| Crystal | Space group | Case | Method | Remark | Result |
|---|---|---|---|---|---|
| SrYScTe4 | P2/m | - | DFT-HSE06 | - | lattice thermal conductivity κa at room temperature (Boltzmann transport, HSE06 hybrid functional) 3.04 W/m-K; bb component of the lattice thermal conductivity tensor at room temperature (BTE with HSE06 force constants) 3.22 W/m-K; c-axis κl at room temperature obtained by solving the BTE at the HSE06 level 1.86 W/m-K; phonon MFP at 50% of cumulative κL at room temperature from the HSE06 Boltzmann transport equation 19.3 nm; HSE06-BTE average κ_lat at room temperature with no isotope scattering 2.66 W/m-K; 4ph share of the total scattering rate of heat-carrying phonons at room temperature (HSE06 phonon BTE) 6.6 % |
| Cr2PbTeO8 | Cmmm, #65 | temperature: 300, mass of: Pb, mass: 118.7 | Boltzmann equation in r²SCAN+U, with Pb's mass set to 118.7 | without scattering by spins | r2SCAN+U Boltzmann-transport lattice thermal conductivity κ_lat at room temperature, averaged over x, y and z, with the mass of one element artificially changed 23.39 W/m-K; lattice thermal conductivity along the most conductive direction at room temperature from the Boltzmann transport equation (r2SCAN+U, atomic mass of one element changed) 27.14 W/m-K; lattice thermal conductivity along the least conductive direction at room temperature (BTE, r2SCAN+U, atomic mass of one element modified) 19.71 W/m-K; max/min anisotropy of κ_lat at room temperature from the r2SCAN+U phonon BTE with mass substitution on one element 1.38; average isotopically pure lattice thermal conductivity at room temperature (BTE, r2SCAN+U, atomic mass of one element modified) 23.71 W/m-K; a-axis lattice thermal conductivity at room temperature (BTE, r2SCAN+U, atomic mass of one element modified) 23.31 W/m-K |
| Zn3O(SO4)2 (zinc oxysulfate) | P21/m, #11 | - | DD-r²SCANH with spin-orbit coupling | - | theoretical band-gap energy 7.80 eV |
| SrAl2O7B2 | R-3c, #167 | - | DFT-r2SCAN | - | lattice thermal conductivity along the most conductive direction at room temperature (r2SCAN) 2.37 W/m-K |
| CaAcHg2 | Fm-3m | - | Ziman's formula (on r²SCAN's electron-phonon coupling, with PBEsol's spin-orbit correction) | - | phonon-limited TCR at room temperature (r2SCAN, including any SOC correction) 0.339 % per K |
| stannite GaZn2CuS4 | - | - | DFT-HSE06 | - | κph at room temperature along the most thermally conductive direction, from the BTE at the HSE06 level 15.34 W/m-K |
| wurtzite magnesium telluride | - | - | an optimally tuned hybrid (PBE-based) | - | tuned SR EXX fraction 43.3 %; quadratic spread of the Wannier function used to tune the functional 2.91 Å² |
| AcPtGe3 | I4mm | - | r²SCAN+rVV10 | - | cell volume per atom 20.8 A^3/atom |
| IrFeCa2O6 double perovskite (10-3) surface | - | - | DFT-r2SCAN | - | surface energy per unit area 1.40 J m-2 |
| Ba4Ta2O9 | P63/m | - | r²SCANh | - | theoretical Eg (direct) 5.43 eV; mass density 6.62 g cm⁻³; energy relative to competing phases -16 meV atom⁻¹ |
| Bi2CuSe3Cl | C2/m | temperature: 900, bands: hse06, carriers: electrons, doping: 19 | AMSET without the carriers' screening of phonons (r²SCAN's bands fitted to HSE06's, with spin-orbit coupling) | - | Seebeck coefficient calculated with AMSET at 900 K and an electron concentration of 10¹⁹ cm⁻³ -321 μV K⁻¹; AMSET-calculated power factor (PF) at 900 K, maximised over electron concentration 2.4 μW/(cm K²); AMSET power factor at 900 K and optimal electron doping along the most favourable axis 5.4 μW/(cm K²); n-type power factor anisotropy at 900 K (AMSET, best-axis peak over worst-axis value at the same doping) 6.4; ZT at optimal n-type doping (T = 900 K, assumed κL) 0.20 |
| double perovskite ReBa2LiO6 | Fm-3m, #225 | - | r²SCAN, Reuss's bound at 300 K | - | r2SCAN-calculated K_Reuss at room temperature 86.1 GPa |